Calculated properties

Q: What does r2SCAN with HSE06 band edges give for a substitutional F impurity at the O site in anatase TiO2 [I4_1/amd] (remark: further charges may be stable)?
A: The transition level ε(0/+1) measured from the VBM is 3.63 eV.

Q: What does DD-RSH-CAM give for Ga on Si's site in SiB3 [Imma] (site 8h at 0 0.15 0.0)?
A: The transition level ε(0/+1) measured from the VBM is 0.30 eV, the transition level ε(0/+1) measured down from the CBM is 1.84 eV, the transition level ε(-1/0) measured from the VBM is 0.96 eV and the transition level ε(-1/0) measured down from the CBM is 1.18 eV.

Task: estimate the r2SCAN with spin–orbit coupling result for Co1 Fe10 V1 Y1 [Imm2].
Answer: magneto-crystalline anisotropy energy density K_MCA 0.62 MJ/m³, MCA energy 0.055 meV per magnetic atom, magnetic anisotropy field HK 0.94 T, dimensionless magnetic hardness (κ) 0.53 and BH_max limit 538 kJ/m³

Q: What does r2SCAN with HSE06 band edges give for a substitutional S impurity at the O site in Li2 O1 [Pnma] (remark: further charges may be stable)?
A: The transition level ε(-1/0) measured down from the CBM is 0.43 eV and the transition level ε(-2/-1) measured down from the CBM is 0.27 eV.

Q: What does r2SCAN with spin–orbit coupling give for Ag2 S3 Si1 [P2_1/c]?
A: The Seebeck coefficient along the maximum-conductivity direction at zero doping and T = 900 K is -907 μV K⁻¹, the thermopower S at 900 K (undoped, direction of second-highest electrical conductivity) is -907 μV K⁻¹ and the thermoelectric power of the undoped crystal along its least conducting principal axis at 900 K is -886 μV K⁻¹.

Q: What does r2SCAN give for Nb1 O12 P4 [C2/c] (T/K = 600)?
A: The intragrain lattice thermal conductivity along a for a grain size of 100 nm is 1.8 W/(m K), the κL ∥ b (within one 100 nm grain) is 1.3 W/(m K) and the intragrain lattice thermal conductivity along c for a grain size of 100 nm is 1.2 W/(m K).

Q: What does r2SCAN with spin–orbit coupling give for Au1 Pd4 Pt4 [I4/mmm]?
A: The mL(Pd) with spins along the c direction is 0.003 μ_B, the mL(Pt) with spins along the c direction is 0.118 μ_B, the mL(Au) with spins along the c direction is 0.016 μ_B, the μ_orb of Pd (spins ∥ a) is -0.001 μ_B, the μ_orb of Pt (spins ∥ a) is 0.141 μ_B and the μ_orb of Au (spins ∥ a) is 0.014 μ_B.

Task: estimate the HSE06 result for HgIr(PO4)2 [C2/m].
Answer: calculated minimum direct band gap 1.43 eV

Task: estimate the r2SCAN with spin–orbit coupling result for Fe1 Pd4 V1 [P4/mmm].
Answer: orbital moment μL of V for b-axis magnetisation 0.016 μ_B, orbital moment μL of Fe for b-axis magnetisation 0.053 μ_B, mL(V) with spins along the c direction -0.008 μ_B and mL(Fe) with spins along the c direction 0.056 μ_B

Q: What does r2SCAN with spin–orbit coupling give for kagome FeSn [P6/mmm]?
A: The magneto-crystalline anisotropy energy density K_MCA is -0.57 MJ/m³ and the MCA energy is -0.13 meV per magnetic atom.

Task: estimate the r2SCAN with spin–orbit coupling result for n-type carriers in As1 Bi1 Se3 [P2_1/m] (remark: The undoped crystal's own electrons and holes change the coefficient by 10 μV/K or more up to 10¹⁹ per cm³ at 600 K and up to 10²⁰ at 900 K, and the second set's often at heavier doping and lower temperature too. Those values hang on the gap, and on giving electrons and holes the same relaxation time. r2SCAN usually makes a gap too narrow. HSE06 gives these bands a gap of 0.67 eV).
Answer: Seebeck coefficient α for a doping density of 1e+18/cm³ at 900 K -5 μV K⁻¹

Task: estimate the r2SCAN with HSE06 band edges result for a Bi interstitial in Bi12 O20 Sn1 [I23] (growth conditions most conducive to defect formation) (remark: further charges may be stable).
Answer: formation energy at the VBM for charge state +1 1.80 eV

Task: estimate the r2SCAN result for Ga6 In5 [C2/m].
Answer: energy above the convex hull 75 meV atom⁻¹

Q: What does HSE06 with spin–orbit coupling give for electrons in WMo2Te4Se2 [P3m1]?
A: The maximum power factor divided by relaxation time at 300 K is 5.5 ×10¹⁰ W/(m K² s), the maximum power factor divided by relaxation time at 600 K is 14 ×10¹⁰ W/(m K² s) and the maximum power factor divided by relaxation time at 900 K is 22 ×10¹⁰ W/(m K² s).

Q: What does HSE06 with spin–orbit coupling give for half-Heusler TiPtSn [F-43m]?
A: The intrinsic electrical conductivity divided by the relaxation time at 600 K is 7.7e-05 ×10¹⁸ per Ω m s and the intrinsic electrical conductivity divided by the relaxation time at 900 K is 0.0078 ×10¹⁸ per Ω m s.

Task: estimate the r2SCAN with HSE06 band edges result for a H interstitial in tetragonal double perovskite Ba2YTaO6 (growth conditions most conducive to defect formation).
Answer: energy of defect formation with the Fermi level at the gap centre 0.84 eV

Q: What does r2SCAN give for Os-189 Moessbauer spectrometry of Nb2 Ni1 Os1 Sn2 [I-42d]?
A: The Os quadrupole coupling constant is 2.26 mm/s, the electric field gradient Vzz at Os is 3.18 ×10²¹ V/m² and the electric field gradient asymmetry η at the osmium nucleus is 0.00.

Q: What does HSE06 with spin–orbit coupling give for 2-MnP4?
A: The σ/τ in the direction of maximum conductivity at zero doping and T = 900 K is 0.0012 ×10¹⁸ per Ω m s, the σ2/τ (undoped, 900 K) is 0.0010 ×10¹⁸ per Ω m s and the lowest principal conductivity over scattering time at 900 K without doping is 0.00050 ×10¹⁸ per Ω m s.

Q: What does r2SCAN give for Y4Pd2O [I4/mmm]?
A: The electric field gradient asymmetry η at the oxygen nucleus is 0.03.

Task: estimate the r2SCAN result for O6 Pt1 Ru2 [P-3m1].
Answer: critical temperature for antiferromagnetic order 27 K, Curie–Weiss θ -224 K, magnon bandwidth W 88 meV and fastest spin-wave speed 30 km s⁻¹

Q: What does r2SCAN give for Bi1 F6 Hg1 Tl1 [P-31c]?
A: The electric field gradient Vzz at Tl is 1.83 ×10²¹ V/m².

Task: estimate the r2SCAN with spin–orbit coupling result for Cr1 Pd9 Ti2 [P4/mmm].
Answer: magneto-crystalline anisotropy energy density K_MCA 0.10 MJ/m³ and MCA energy 0.12 meV per magnetic atom

Task: estimate the r2SCAN+U result for ZnNi2IrO6 [R3].
Answer: electric field gradient Vzz at Ir 5.25 ×10²¹ V/m² and electric field gradient asymmetry η at the iridium nucleus 0.00

Task: estimate the r2SCAN result for Ag4HgGe2S7 [Cc].
Answer: electric field gradient Vzz at Hg 30.7 ×10²¹ V/m², electric field gradient asymmetry η at the mercury nucleus 0.36, Hg quadrupolar coupling magnitude 287 MHz and frequency of the uppermost Hg NQR line 147 MHz